{"formula": "orthorhombic Ga₈Au₂Ni₃", "sg": "Cmmm, #65", "xc": "r2SCAN", "L* (CIELAB colour)": 82, "CIELAB a*": 1, "CIELAB b*": 4, "C*_ab": 4}